Calculated properties

a-Ta2O5 (4.7 OH/nm²), reaction [C6H5N]H* + Ru(EtCp)2 → [C6H5N]Ru(EtCp)* + EtCpH (Ru(EtCp)2 = bis(ethylcyclopentadienyl)ruthenium) at a full inhibitor layer of aniline (bound by aniline + OH* → C6H6N* + H2O; 3.9 per nm²), 1.27 nm² cell; rev-vdW-DF2//r2SCAN+rVV10 (remark: not checked against measurements; a higher saddle may lie on the way; a spectator ligand has slipped on or left its metal; an unconfirmed saddle; one patch of a glass that a learned potential made; the slab has a lower form); TS energy relative to separated reactants: 3.22 eV; E_TS − E_IS, with the adsorbed state as initial state (IS): 3.87 eV
a-In–Ga–Zn–O with cation ratio In:Ga:Zn = 2:2:1, O atom (bonded to 3 Ga at 1.84 to 1.89 Å), defect-free, quenched sample 6; r2SCAN with semicore states (remark: such values missed their lab check; a learned potential made the glass); ¹⁷O NMR quadrupolar coupling parameter C_Q: 4.69 MHz
tetragonal (P42/nmc) HfO2 with Al on 6.25% of the cation sites and Nb on 6.25% of the cation sites, clamped to the polar phase's (001) plane at +2% biaxial strain, in its own lowest orientation, one quasi-random Hf28Al2Nb2O64 cell; r2SCAN+rVV10 (remark: not checked against measurements; the tetragonal cell is distorted, and is tetragonal only on average); computed band gap (counting any defect levels): 3.80 eV
reaction C2H6* → C2H5* + H* on Si-terminated ZrSi2(021) (axes c < a < b); harmonic transition-state theory on optB88-vdW//rev-vdW-DF2 (remark: the same calculation in rev-vdW-DF2 missed its lab check on barriers; the barrier may be too low, as DFT didn't follow the whole path); log10(k_f/s⁻¹) at 200 °C: -1.1; log10(k_f/s⁻¹) at 300 °C: 0.9; log10(k_f/s⁻¹) at 400 °C: 2.4; base-10 logarithm of the per-site reverse rate constant in s⁻¹ at 300 °C and unit coverages: -3.9; log10 of the reaction probability per incident gas molecule at 300 °C: -10.8
a single Co adatom on one layer of pseudomorphic W on Mo(110); r2SCAN+rVV10 (remark: functionals disagree on its spin; the added element's arrangement is assumed); shortest interatomic distance to W at the equilibrium adsorption site (lowest in energy): 2.39 Å; vertical distance above the outermost atom of the clean surface, at the minimum-energy site: 1.77 Å; net atomic charge from Bader analysis at the most stable site: -0.23 e; absolute Hirshfeld spin moment of the adatom at its most stable site: 1.91 μ_B
the aqueous cleavage of the Si-Ge bond of SiH(SiH3)2-GeH3 (a cluster model of SiGe) by HF, 3 further explicit waters, etchant at 1 mol/L, associative path; ωB97M-V/SMD//B3LYP-D4 (remark: this method missed its lab check); Gibbs free energy of the reactant complex relative to the separated reactants at 25 °C: 31.6 kJ/mol; free energy of intermediate 1 (adduct) at 25 °C with respect to the separated reactants: 79.6 kJ/mol; free energy of intermediate 2, with the bond cleaved and a new group on the centre, relative to the isolated reactants at 25 °C: 106.1 kJ/mol; ΔG_PC relative to isolated reactants (T = 25 °C): -29.0 kJ/mol
4H-SiC (P63mc), vacancy of Si, on the quasi-cubic site of Si, net spin 3 μB at charge -1 and 2 μB at charge -2, in a metastable form at charge -1; HSE06 (remark: such energies were too low in their lab check); E_em for electron capture at q = -1 (vertical, if radiative): 0.44 eV; E_opt (vertical), electron photoionization to the conduction band from charge -2: 1.09 eV; vertical photoluminescence energy for hole capture at charge -2: 2.05 eV; vertical photoionization energy for hole emission from charge state -1: 2.70 eV
appearance of Cl⁺ from gaseous SnCl2I under electron impact (co-products: SnClI + 2 e⁻); B2GP-PLYP-D3(BJ)//ωB97X-D3(BJ) (remark: not checked against measurements); 0 K thermochemical limit for the reaction: 14.79 eV
MgO, N substitutional on O next to interstitial H, in its lowest form at each charge; r2SCAN (remark: the supercell may bias an open shell's anisotropy; not checked against measurements); lowest principal value of the defect elastic dipole, q = +1, Fermi energy at the valence-band maximum (expansion positive): 4.4 eV; intermediate principal double-force moment of the defect (elastic dipole, positive = expansive), charge +1, Fermi level at the top of the valence band: 5.2 eV; largest eigenvalue of the defect force-dipole tensor at charge +1, with the Fermi level at the valence band edge (positive when the defect expands the lattice): 10.5 eV
conversion of SiF* + H* to HF* + Si* over PtSi(011) with Si termination (b the shortest axis, c the longest); harmonic transition-state theory on RPBE//rev-vdW-DF2; log10 of the forward rate constant in s⁻¹ at 200 °C, per site at unit coverages: -7.2; log10 of the forward rate constant in s⁻¹ at 300 °C, per site at unit coverages: -3.7; log10 of the forward rate constant in s⁻¹ at 400 °C, per site at unit coverages: -1.2; base-10 logarithm of the per-site reverse rate constant in s⁻¹ at 300 °C and unit coverages: 10.4
bare TiN(100) surface, SiH2I2 adsorbed on a full inhibitor layer of butanethiol (bound by BuSH → C4H9S* + ½ H2; 5.6 per nm²), less one molecule per cell,, 1.78 nm² cell; r2SCAN+rVV10 (remark: not checked against measurements; the reference layer relaxed to a lower form); energy change on adsorption of the intact molecule (negative if bound): -0.41 eV
gallium zinc oxide (amorphous, 1 Ga per 2 Zn), Zn atom (bonded to 4 O; 3.71 Å from the defect) at an O vacancy holding one H (charge +1; as H on metal; the missing O was bonded to 2 Ga and 2 Zn; nearest metals Ga at 1.7 Å, Zn at 2.5 Å, Zn at 2.7 Å, Zn at 3.4 Å and Ga at 3.6 Å); LAK on r2SCAN geometries (remark: such values missed their lab check; a learned potential made the glass; includes a lasting rearrangement of the glass); zinc-67 quadrupolar coupling C_Q: 19.2 MHz
gas-phase reaction AuMe3(SMe2) → AuMe3 + Me2S; a collision-limit estimate on ωB97M-V//PBE0-D3(BJ) (remark: not checked against measurements); upper bound on log10(k∞/s⁻¹) at 200 °C: 5.8; upper bound on log10(k∞/s⁻¹) at 300 °C: 8.0; upper bound on log10(k∞/s⁻¹) at 400 °C: 9.5
La,F-codoped monoclinic HfO2 (P21/c) with La on 12.5% of cation sites and F on 6.25% of anion sites, stress-free, one quasi-random Hf28La4O60F4 cell; LDA (remark: not checked against measurements); energy relative to the polar orthorhombic Pca2_1 phase: -19.9 meV per formula unit
an isolated pair of neutral Zn and Nb atoms, lowest electronic state found, relative to the separate atoms; scalar-relativistic PBE0 (remark: not checked against measurements); potential energy of interaction with the atoms 0.7 Å apart: 575.0 eV; potential energy of interaction with the atoms 0.8 Å apart: 334.9 eV; potential energy of interaction with the atoms 0.9 Å apart: 205.6 eV; potential energy of interaction with the atoms 1 Å apart: 130.6 eV; potential energy of interaction with the atoms 1.1 Å apart: 84.35 eV; potential energy of interaction with the atoms 1.2 Å apart: 55.04 eV
PF2O(ads) → PFO(ads) + F(ads) on the Rh(211) surface; harmonic transition-state theory on RPBE//rev-vdW-DF2; log10(k_f/s⁻¹) at 200 °C: 3.2; log10(k_f/s⁻¹) at 300 °C: 4.9; log10(k_f/s⁻¹) at 400 °C: 6.1; base-10 logarithm of the per-site reverse rate constant in s⁻¹ at 300 °C and unit coverages: 4.1
P substituting for Al at the Σ5 (210)[001] symmetric tilt grain boundary in L12 Al3Sc, 0.89 solute atoms per nm²; r2SCAN + Landauer transport (remark: this method missed its lab check on pure metals' clean boundaries; may not be converged); segregation-induced change in GB specific resistance: 0.17 fΩ m²; resistance-area product: 1.70 fΩ m²; mean electron reflectance: 49.5 %; Landauer G/A: 0.2908 ×10¹⁵ S/m²
a-SiO2 (4.1 OH/nm²), F atom (bonded to Si of the surface; one of 2 alike) of reacted NF3 (split into FNO (with O from the slab, with no bond to the surface) and 2 × F (on Si)), coverage 0.69 per nm²; PBEsol ΔSCF on r2SCAN+rVV10 geometries (remark: its lab check passed, but had no case like this; one small patch, and a learned potential made the glass; the surface is metastable, as it has a lower form; other products may be lower); F 1s XPS peak position on a binding-energy scale zeroed at the adsorbate-free surface's vacuum level and calibrated with one measured line: 692.68 eV
MeSH adsorbed on bare RuAl(110), coverage 1.00 per nm², intact; rev-vdW-DF2 (remark: at best metastable, as a reacted form is lower in r2SCAN+rVV10); minimum S-Ru distance between adsorbate S and surface Ru: 2.32 Å
reaction Ru(Me-amd)2(CO)2(g) + 4 HCOOH(g) → Ru(s) + 4 HCN(g) + 10 CO(g) + 11 H2(g), Me-amd: N,N'-dimethylacetamidinate; ωB97M(2) with measured sublimation enthalpies (remark: the same calculation in ωB97M-V missed its lab check); change in enthalpy on reaction, ΔH, at 298 K: 13.09 eV
wurtzite GaN (P63mc), Si on Ga's site next to a vacancy of N, net spin 0 μB at charge +2 and 1 μB at charge +1; DD-r2SCAN (remark: the pair isn't bound at some charges; such values missed their lab check); E(q = +2, R_eq of q = +1) − E(q = +2, R_eq of q = +2): 0.68 eV; S_HR in charge state +2, from the geometry of charge state +1: 22; effective phonon energy ħΩ in charge state +2, along the +2/+1 configuration coordinate: 26 meV; E(q = +1, R_eq of q = +2) − E(q = +1, R_eq of q = +1): 0.68 eV; S_HR in charge state +1, from the geometry of charge state +2: 21; effective phonon energy ħΩ in charge state +1, along the +2/+1 configuration coordinate: 27 meV
pristine W(110), reaction [C5H14NSi]* + HfCp2Cl2 → Cl* + [C5H14NSi]Hf(C5H5)2Cl* (HfCp2Cl2 = dichlorobis(cyclopentadienyl)hafnium) at a full inhibitor layer of (dimethylamino)trimethylsilane (bound by SiMe3(NMe2) → SiC5H14N* + ½ H2; 2.0 per nm²), 1.48 nm² cell, gas at 10 Pa; transition-state theory on r2SCAN+rVV10 (remark: not checked against measurements; the product can fall back, so it assumes a further step that takes 1 s; the top may be a constrained point on the way into the layer; with estimated vibrations); log₁₀ of the net reaction rate per surface site (s⁻¹) at 150 °C, side reactions ignored: -16.6; log₁₀ of the net reaction rate per surface site (s⁻¹) at 250 °C, side reactions ignored: -16.3; log₁₀ of the net reaction rate per surface site (s⁻¹) at 350 °C, side reactions ignored: -16.0
dissociative electron attachment to gas-phase CoS yielding S⁻ and Co; PBE0-D3(BJ)//ωB97X-D3(BJ) (remark: not checked against measurements); 0 K thermochemical limit for the reaction: 1.52 eV
Al interstitial in a-TeO2, charge +1, Fermi level at mid-gap, mean over cells' lowest sites; r2SCAN (remark: not checked against measurements; a learned potential made the glass); solution energy with respect to elemental bulk Al: -4.92 eV; dissolution energy with respect to a free Al atom: -8.51 eV